## CoAg2Al3 (P3m1), spins alternating (0001) planes
BLYP results
remark: doubtful: it includes the strain energy of another functional's geometry
ΔE vs. the FM-initialized calculation: 30.54 meV per Co atom

## La2Co2O3Se2 (I4/mmm), no spin
PBE results
remark: doubtful: it includes the strain energy of another functional's geometry
ΔE vs. the FM-initialized calculation: 184.9 meV per Co atom

## Co3Pd (C2/m), no spin
RPBE results
remark: doubtful: it includes the strain energy of another functional's geometry
ΔE vs. the FM-initialized calculation: 379.4 meV per Co atom

## CoAuAg2 (Pmm2), no spin
r2SCAN results
remark: doubtful: it includes the strain energy of another functional's geometry
ΔE vs. the FM-initialized calculation: 810.9 meV per Co atom

## ordered Co$_2$Si$_{0.75}$Ge$_{0.25}$ (Pm, no. 6), spins alternating (010) planes
LDA results
remark: doubtful: it includes the strain energy of another functional's geometry
ΔE vs. the FM-initialized calculation: -3.01 meV per Co atom

## AgCo (P$\bar{6}$m2, no. 187), spins alternating (10-11) planes
revPBE results
remark: doubtful: it includes the strain energy of another functional's geometry
ΔE vs. the FM-initialized calculation: 218.7 meV per Co atom

## fcc Co, spins alternating (001) planes
PBEsol results
remark: doubtful
ΔE vs. the FM-initialized calculation: 129.5 meV per Co atom

## antiperovskite MgCCo3 (Pm-3m), no spin
LDA results
remark: doubtful: it includes the strain energy of another functional's geometry
ΔE vs. the FM-initialized calculation: 1.81 meV per Co atom

## ThCr2Si2-type Co$_2$LaP$_2$, spins alternating (100) planes
r2SCAN results
remark: doubtful: it includes the strain energy of another functional's geometry
ΔE vs. the FM-initialized calculation: 50.59 meV per Co atom

## CoGeW (P$\bar{6}$2m, no. 189), spins alternating (0001) planes
r2SCAN results
remark: doubtful: it includes the strain energy of another functional's geometry
ΔE vs. the FM-initialized calculation: 93.34 meV per Co atom

## Co$_3$In$_2$Te$_2$ (R$\bar{3}$m, no. 166), no spin
BLYP results
remark: doubtful: it includes the strain energy of another functional's geometry
ΔE vs. the FM-initialized calculation: 48.42 meV per Co atom

## cubic perovskite CoO$_3$Sr, spins alternating (110) planes
AM05 results
remark: doubtful: it includes the strain energy of another functional's geometry
ΔE vs. the FM-initialized calculation: 212.1 meV per Co atom